hydrogen grain-boundary diffusion along the CSL Σ5 (210)[001] symmetric tilt boundary in face-centred cubic iridium | r²SCAN (remark: this method missed its lab check) | Arrhenius activation energy for diffusion along [001], including any point-defect formation term 0.49 eV | Arrhenius activation energy for diffusion along [1-20], including any point-defect formation term 0.50 eV | activation energy difference relative to bulk diffusion, along the easiest direction 0.19 eV | segregation-corrected activation energy difference, Q_gb + E_seg − Q_bulk (easiest direction) -0.71 eV
Pd diffusion along the coincidence interface of Ir(111) with Ti-terminated TiN(111), matched at 16:13 surface cells, rotated by 13.9°, TiN strained by 0.8% and 0.8% | GGA-PBEsol (remark: the same calculation in r2SCAN missed its lab check; an idealized interface; metastable, as the host can rebuild around the defect) | Arrhenius activation energy for diffusion along [-101], including any point-defect formation term 3.96 eV | Arrhenius activation energy for diffusion along [1-21], including any point-defect formation term 3.96 eV | activation energy difference relative to bulk diffusion, along the easiest direction -0.58 eV | segregation-corrected activation energy difference, Q_gb + E_seg − Q_bulk (easiest direction) -0.88 eV
manganese grain-boundary diffusion along the CSL Σ5 (310)[001] symmetric tilt boundary in face-centred cubic copper | r²SCAN (remark: this method missed its lab check) | Arrhenius activation energy for diffusion along [001], including any point-defect formation term 1.42 eV | Arrhenius activation energy for diffusion along [1-30], including any point-defect formation term 1.59 eV | activation energy difference relative to bulk diffusion, along the easiest direction -0.47 eV | segregation-corrected activation energy difference, Q_gb + E_seg − Q_bulk (easiest direction) -1.03 eV
volume diffusion of Mo in BCC W | RPBE (remark: the same calculation in r2SCAN missed its lab check) | activation energy of diffusion, E_a, with any defect formation energy included 4.82 eV
Ge migration along the hcp Ru (11-22)[1-100] symmetric tilt GB | RPBE (remark: the same calculation in r2SCAN missed its lab check) | Arrhenius activation energy for diffusion along [1-100], including any point-defect formation term 3.59 eV | Arrhenius activation energy for diffusion along [11-2-3], including any point-defect formation term 3.28 eV | activation energy difference relative to bulk diffusion, along the easiest direction -0.88 eV | segregation-corrected activation energy difference, Q_gb + E_seg − Q_bulk (easiest direction) -1.22 eV
interphase-boundary diffusion of Mn along coincidence-matched Cu(111)/Ta-terminated WC-prototype TaN(0001), surface cell ratio 4:3, misorientation 30°, ε1 = -0.6% and ε2 = -0.6% in TaN | GGA-PBEsol (remark: the same calculation in r2SCAN missed its lab check; an idealized interface) | Arrhenius activation energy for diffusion along [-101], including any point-defect formation term 1.36 eV | Arrhenius activation energy for diffusion along [1-21], including any point-defect formation term 1.36 eV | activation energy difference relative to bulk diffusion, along the easiest direction -0.67 eV | segregation-corrected activation energy difference, Q_gb + E_seg − Q_bulk (easiest direction) -0.84 eV
silicon diffusion in the Mo lattice | GGA-PBEsol (remark: the same calculation in r2SCAN missed its lab check) | activation energy of diffusion, E_a, with any defect formation energy included 4.08 eV
Co diffusion along the coincidence interface of Cu(111) with two sheets of graphene, commensurate 12:13 surface cells, θ = 16.1°, ε(graphene) = -1.5%, -1.5% | rev-vdW-DF2 (remark: the same calculation in r2SCAN missed its lab check; an idealized interface) | Arrhenius activation energy for diffusion along [-101], including any point-defect formation term 1.17 eV | Arrhenius activation energy for diffusion along [1-21], including any point-defect formation term 1.17 eV | activation energy difference relative to bulk diffusion, along the easiest direction -0.94 eV | segregation-corrected activation energy difference, Q_gb + E_seg − Q_bulk (easiest direction) -0.89 eV
S diffusion along the coherent interface of Ir(111) with Ru(0001), 1:1 interface supercell, azimuthal rotation 0°, misfit strain of 0.5% and 0.5% taken up by Ru | r²SCAN (remark: this method missed its lab check; an idealized interface) | Arrhenius activation energy for diffusion along [-101], including any point-defect formation term 2.75 eV | Arrhenius activation energy for diffusion along [1-21], including any point-defect formation term 2.75 eV | activation energy difference relative to bulk diffusion, along the easiest direction 0.04 eV | segregation-corrected activation energy difference, Q_gb + E_seg − Q_bulk (easiest direction) -0.20 eV
Zn diffusion along the coincidence-site-lattice interface between Cu(111) and O-terminated α-quartz SiO2(0001), surface cell ratio 4:1, misorientation 0°, ε1 = 2.8% and ε2 = 2.8% in SiO2 | GGA-PBEsol (remark: the same calculation in r2SCAN missed its lab check; an idealized interface; may depend on the cell's width) | Arrhenius activation energy for diffusion along [-101], including any point-defect formation term 1.18 eV | Arrhenius activation energy for diffusion along [1-21], including any point-defect formation term 1.18 eV | activation energy difference relative to bulk diffusion, along the easiest direction -0.83 eV | segregation-corrected activation energy difference, Q_gb + E_seg − Q_bulk (easiest direction) -1.35 eV
diffusion of F along the Mo(110)–TiN(111) coincidence boundary, TiN being Ti-terminated, surface cell ratio 14:13, misorientation 0.8°, ε1 = 0.2% and ε2 = -2.7% in TiN | GGA-PBEsol (remark: the same calculation in r2SCAN missed its lab check; an idealized interface) | Arrhenius activation energy for diffusion along [-111], including any point-defect formation term 1.36 eV | Arrhenius activation energy for diffusion along [1-12], including any point-defect formation term 1.36 eV | activation energy difference relative to bulk diffusion, along the easiest direction 0.70 eV | segregation-corrected activation energy difference, Q_gb + E_seg − Q_bulk (easiest direction) -2.12 eV